Calculated properties

Task: estimate the DFT (LDA) result for perovskite BaTiO3 with 1 Zr for Ti in 8 formula units (stress-free, space group R3m, pseudocubic axes a ≤ b ≤ c, single domain at 0 K and fixed strain) (remark: the same calculation in r2SCAN+rVV10 missed its lab check; seems to include a switch that may be irreversible; the cell is polar, so this may be a frozen ferroelectric's response).
Answer: dielectric constant along c between fields of ±1 MV/cm 238, polarization change ΔP from 0 to 1 MV/cm along the stiffer of the ±c directions 4.16 μC/cm2, U_stored (1 MV/cm, E ∥ c, stiffer polarity) 1.99 J/cm³, field-induced polarization at 1 MV/cm along c (softer field polarity) 37.79 μC/cm2 and energy stored per unit volume at 1 MV/cm with the field along c in the more easily polarised sense 2.94 J/cm³

Task: estimate the one-shot HSE06 on r²SCAN+rVV10 orbitals and geometries result for a free-standing (001) slab of polar orthorhombic (Pca21) ZrO₂ with 6 cation layers (polar axis c, with 2 × (OH⁻ added on the positive face and H⁺ added on the negative face) per 27 Å² cell, faces named by its polarization as cut) (remark: not checked against measurements; the film left that phase as it relaxed, and what it became depends on the search; rough, as the bare film leaves this phase).
Answer: reaction energy relative to the bare film per pair of charges added to the surfaces, with uptake of H₂O (negative if favorable) -2.062 eV

Task: estimate the rev-vdW-DF2 result for Si in place of one Al atom 5.8 Å below the Al-terminated RuAl(100) surface.
Answer: height of the silicon atom over the uppermost atoms of the pristine surface -5.80 angstrom, shift of Si from its lattice site 0.01 angstrom, shortest Si–Ru distance 2.53 angstrom, shortest Si–Al distance 2.98 angstrom, Si Bader charge 0.61 e and maximum relaxation distance of any host atom 0.06 angstrom

Task: estimate the ωB97M-V//ωB97X-D3(BJ) result for the gas-phase ion-pair formation e⁻ + BeMe2 → BeMe⁺ + CH3⁻ + e⁻ (remark: not checked against measurements).
Answer: thermochemical threshold E_th(0 K) 11.71 eV